Simulation summary

## PbHgS2 (space group P3m1)
HSE12 results
remark: doubtful
directional harmonic mean hole mass ⟨1/mh*⟩⁻¹: 0.807 m_e

## ordered GaTe0.125Se0.875 (space group P3m1)
PBEsol+D3 results
directional harmonic mean hole mass ⟨1/mh*⟩⁻¹: 0.267 m_e

## Ag2GaBS4 (space group I-4)
DFT (r2SCAN) results
directional harmonic mean hole mass ⟨1/mh*⟩⁻¹: 0.847 m_e

## BiNbO4 (space group I41/amd)
DFT (PBEsol) results
directional harmonic mean hole mass ⟨1/mh*⟩⁻¹: 0.636 m_e
Hill-averaged shear modulus GH: 33.90 GPa
Hill-averaged Young's modulus: 93.08 GPa
elastic modulus C11: 206.0 GPa
elastic modulus C12: 56.39 GPa

## Ag3AuS2 (space group R32)
DFT (r2SCAN) results
directional harmonic mean hole mass ⟨1/mh*⟩⁻¹: 0.888 m_e

## Mg3Zn3SSe2Te3 (space group Pm)
r2SCAN-L results
remark: doubtful
directional harmonic mean hole mass ⟨1/mh*⟩⁻¹: 0.441 m_e

## CsTlI2 (space group R3m)
TASK results
remark: doubtful
directional harmonic mean hole mass ⟨1/mh*⟩⁻¹: 2.182 m_e

## LuSbO3 (space group R3m)
DFT (r2SCAN) results
remark: doubtful
directional harmonic mean hole mass ⟨1/mh*⟩⁻¹: 1.878 m_e

## Ga2AlN2P (space group Cm)
DFT (r2SCAN) results
directional harmonic mean hole mass ⟨1/mh*⟩⁻¹: 0.416 m_e
Hill-averaged shear modulus GH: 88.79 GPa
Hill-averaged Young's modulus: 221.9 GPa
Poisson's ratio from the Hill-averaged bulk and shear moduli: 0.250
empirically estimated Vickers hardness: 13.41 GPa

## GaNbO4 (space group F-43m)
optB88-vdW results
remark: doubtful
directional harmonic mean hole mass ⟨1/mh*⟩⁻¹: 3.735 m_e

## BaSrAg2S2Se (space group Cm)
DFT (PBEsol) results
directional harmonic mean hole mass ⟨1/mh*⟩⁻¹: 0.754 m_e
Hill-averaged shear modulus GH: 21.80 GPa
Hill-averaged Young's modulus: 56.92 GPa
Γ-point frequency of the computational cell's topmost phonon branch: 264.1 1/cm
mixing energy relative to Ba2Ag2S2Se and Sr2Ag2S2Se in the C2/m structure: 4.475 meV per atom
Poisson's ratio from the Hill-averaged bulk and shear moduli: 0.306

## Bi4Al3GaO12 (space group P-1)
DFT (LDA) results
directional harmonic mean hole mass ⟨1/mh*⟩⁻¹: 1.485 m_e

## YZnAsO (space group R-3m)
DFT (r2SCAN) results
directional harmonic mean hole mass ⟨1/mh*⟩⁻¹: 0.311 m_e

## ordered In0.25Ga0.75Sb (space group Pmm2)
hybrid DFT (HSE06) results
directional harmonic mean hole mass ⟨1/mh*⟩⁻¹: 0.069 m_e

## ordered Al1.5Ga0.5S3 (space group P1)
DFT (r2SCAN) results
directional harmonic mean hole mass ⟨1/mh*⟩⁻¹: 1.537 m_e
Γ-point frequency of the computational cell's topmost phonon branch: 503.9 1/cm
mixing energy relative to Ga2S3 and Al2S3 in the Cc structure: 1.682 meV per atom

## InB4PSb4 (space group I-4)
DFT (r2SCAN) results
directional harmonic mean hole mass ⟨1/mh*⟩⁻¹: 0.219 m_e

## SrPbHf2S4O2 (space group Imm2)
DFT (r2SCAN) results
remark: doubtful
directional harmonic mean hole mass ⟨1/mh*⟩⁻¹: 0.982 m_e

## CdZn4SSe4 (space group I-4m2)
DFT (PBEsol) results
directional harmonic mean hole mass ⟨1/mh*⟩⁻¹: 0.235 m_e
Hill-averaged shear modulus GH: 25.84 GPa
Hill-averaged Young's modulus: 68.39 GPa
elastic modulus C11: 106.0 GPa
elastic modulus C12: 32.64 GPa

## CsPd2H (space group Fd-3m)
mBEEF results
remark: doubtful
directional harmonic mean hole mass ⟨1/mh*⟩⁻¹: 0.744 m_e

## K5H4Br (space group Immm)
DFT (LDA) results
directional harmonic mean hole mass ⟨1/mh*⟩⁻¹: 2.716 m_e

## NaTlCdSe2 (space group C2/m)
DFT (PBEsol) results
directional harmonic mean hole mass ⟨1/mh*⟩⁻¹: 0.464 m_e
Hill-averaged shear modulus GH: 11.93 GPa
Hill-averaged Young's modulus: 31.14 GPa
Poisson's ratio from the Hill-averaged bulk and shear moduli: 0.305
longitudinal sound velocity vl (polycrystalline): 2.663 km s⁻¹

## Ga2AlSb2As (space group Imm2)
DFT (r2SCAN) results
directional harmonic mean hole mass ⟨1/mh*⟩⁻¹: 0.135 m_e

## Ga7NAs6 (space group R3)
AK13 results
directional harmonic mean hole mass ⟨1/mh*⟩⁻¹: 0.187 m_e

## kesterite Cu2CdGeS4
vdW-DF-C09 results
directional harmonic mean hole mass ⟨1/mh*⟩⁻¹: 0.205 m_e